compound, space group, method, result
PbVI4, C2/m, HSE06, theoretical Eg (monolayer) 3.14 eV
C10H11NO8Zn, P2_1, HSE06, theoretical Eg (monolayer) 3.52 eV
WTe3, P2_1/c, r2SCAN+rVV10, theoretical Eg (monolayer) 0.09 eV; theoretical monolayer band gap with spin-orbit coupling 0.06 eV
zinc triflate (ZnC2S2O6F6), R-3, r2SCAN+rVV10, theoretical Eg (monolayer) 6.69 eV; theoretical monolayer direct band gap 6.92 eV
In2VCl2F2, C2/m, HSE06, theoretical Eg (monolayer) 2.35 eV
PaS2I, Pmmn, HSE06, theoretical Eg (monolayer) 2.02 eV
CrSiSe3, R-3, r2SCAN+rVV10, theoretical Eg (monolayer) 1.62 eV; theoretical monolayer direct band gap 1.93 eV
HgInSI, P3m1, HSE06, theoretical Eg (monolayer) 1.99 eV